Computed values

Cs5GeBi2As [Pnma], temperature: 300 by r²SCAN -> phonon thermal conductivity κ_ph in the direction where it is highest, from the Boltzmann equation with r2SCAN at 300 K 0.31 W/m-K, lattice contribution to the thermal conductivity at 300 K (directional average, single isotope per element, r2SCAN + BTE) 0.24 W/m-K, four-phonon scattering fraction for heat-carrying modes at 300 K from the Boltzmann transport equation with r2SCAN 13.0 %, MFP below which phonons contribute 50% of κ_lat at 300 K (r²SCAN, BTE) 8.0 nm, κ_lat along the a axis at 300 K from the phonon Boltzmann equation in r2SCAN 0.20 W/m-K, lattice contribution to the thermal conductivity along b at 300 K (Boltzmann transport, r2SCAN meta-GGA) 0.31 W/m-K
monoclinic SrTa2Si4O14 [Pc] by DD-RSH-CAM with spin-orbit coupling -> calculated energy by which the lowest direct gap exceeds the band gap with the DD-RSH-CAM functional 0.03 eV
monoclinic KZnAlS3 [Cc] by TASK -> calculated difference between the minimum direct gap and the fundamental gap with the TASK functional 0.06 eV
pyrite-type CdS2, temperature: 900, bands: hse06, carriers: electrons, doping: 19 by strained cells' levels (r2SCAN, without spin-orbit coupling) -> deformation potential constant E_1 for electrons 2.9 eV
orthorhombic AuSbTe [P212121] by r2SCAN's bands fitted to HSE06's (with spin-orbit coupling) -> E_g of the adopted band structure in HSE06 with spin-orbit interaction 0.43 eV
tetragonal Tl4OsO5 [I4] by HSE06 -> calculated E_g^dir 1.36 eV
cubic Fe3Pd [Fm-3m] by r²SCAN -> shear modulus G 68 GPa, tensile modulus 180 GPa
rhombohedral Lu2Sc6MgIr9 [R-3] by phonons alone in r2SCAN, at 300 K -> electron MFP at 300 K from r²SCAN 80.2 nm
monoclinic FeRhO3 [C2/m] by r2SCAN+U -> V/N 11.3 Å³ per atom
orthorhombic vanadium(II) oxide [Pbcm] by r²SCAN -> shear modulus G 104 GPa, tensile modulus 263 GPa
Cu5S2Cl3 [Cm] by r2SCAN, from the optical spectrum -> intraband plasma energy ħω_p 2.22 eV
rhombohedral PbBiFeTiO6 [R3] by r2SCAN+U -> density 8.16 g/cm^3, energy relative to competing phases 36 meV atom⁻¹